DFT results

formula	case	functional	remark	result
OH adsorbed on GaN(0001), with OH on three in four of the top Ga atoms and H2O on the rest	coverage 0.95 per nm², intact	rev-vdW-DF2//r2SCAN+rVV10	not checked against measurements; a self-trapped state could be lower; the gap nearly closes, so it's sensitive to the cell and method; the slab has an unscreened polarization field; the surface is metastable, as it has a lower form; at best metastable, as a reacted form is lower in r2SCAN+rVV10; a bond of the surface opens	electronic adsorption energy ΔE_ads, exothermic negative -0.94 eV
SiMe3(NMe2) adsorbed on a free monolayer of h-BN	coverage 0.74 per nm², intact	RPBE-D3//r2SCAN+rVV10	not checked against measurements	electronic adsorption energy ΔE_ads, exothermic negative -0.50 eV
F adsorption on bare α-Al2O3(1-102)	coverage 0.82 per nm²	rev-vdW-DF2//r2SCAN+rVV10	not checked against measurements; the gap nearly closes, so it's sensitive to the cell and method	electronic adsorption energy ΔE_ads, exothermic negative -3.24 eV; adsorption energy using one-half the total energy of free F2 as the zero -2.07 eV
CF3/Si(100)-(2×1) with OH and H on opposite ends of each dimer and every OH on the same side of the row	coverage 0.85 per nm², intact	ωB97M-V//r2SCAN+rVV10	not checked against measurements; at best metastable, as a reacted form is lower in r2SCAN+rVV10; a bond of the surface opens	electronic adsorption energy ΔE_ads, exothermic negative -1.07 eV
Ge(OEt)4 adsorbed on α-cristobalite SiO2(101) with 4.9 single silanols per nm²	coverage 0.61 per nm², intact	ωB97M-V//r2SCAN+rVV10	the same calculation in r2SCAN+rVV10 missed its lab check	electronic adsorption energy ΔE_ads, exothermic negative -1.28 eV
MoOF(ads) on Mo(111)	-	r2SCAN+rVV10//rev-vdW-DF2	the same calculation in rev-vdW-DF2 missed its lab check	adsorbate binding energy (negative = attractive) -6.70 eV; energy of formation from Mo(s), HF(g), H2O(g) and H2(g) -3.31 eV
ClF3 over fluorinated β-Ga2O3(010) bearing F at 2.9 nm⁻² in terminal and 8.7 nm⁻² in bridging sites	coverage 0.73 per nm², intact	ωB97M-V//r2SCAN+rVV10	not checked against measurements; the surface is metastable, as it has a lower form	electronic adsorption energy ΔE_ads, exothermic negative -1.29 eV
Hf(NEt2)4 adsorbed on TiN(111), with a full layer of O in the places of the next N	coverage 0.68 per nm², intact	r2SCAN+rVV10	not checked against measurements; an idealized termination; a bond of the surface opens	electronic adsorption energy ΔE_ads, exothermic negative -2.07 eV